{"compound": "grain boundary diffusion of C along the Σ5 (210)[001] symmetric tilt grain boundary in fcc Ir", "method": "DFT (r2SCAN)", "remark": "this method missed its lab check", "activation energy for migration of interstitial C along [001] [eV]": 0.81, "activation energy for migration of interstitial C along [1-20] [eV]": 1.39}
{"compound": "wurtzite-type ZnO containing La at 12.5% of cation sites and charge-balancing cation vacancies at 6.25% of cation sites", "system": "stress-free, one quasi-random Zn39La6O48 cell", "method": "HSE06 on r2SCAN+rVV10 geometries", "remark": "this method missed its lab check", "computed bandgap energy (counting any defect levels) [eV]": 2.94}
{"compound": "SnH₃⁻ channel of dissociative electron attachment to gaseous SnH₃(hmds), with loss of neutral hmds", "system": "hmds: bis(trimethylsilyl)amido", "method": "r2SCAN-D4//ωB97X-D3(BJ)", "remark": "not checked against measurements", "Eth (thermochemical, 0 K) [eV]": 1.26}
{"compound": "the reaction Ru(Me-amd)2(CO)2* → Ru(CH3NC(CH3)NCH2)(Me-amd)(CO)2* + H* on Ru(10-15) precovered with 11.8 H per nm²", "system": "1.69 nm² cell, Me-amd: N,N'-dimethylacetamidinate", "method": "optB88-vdW//rev-vdW-DF2", "remark": "the same calculation in rev-vdW-DF2 missed its lab check on clean surfaces' barriers; it binds differently on the clean surface", "difference in gas-referenced transition-state energy between the covered and clean surfaces (covered − clean) [eV]": 1.74}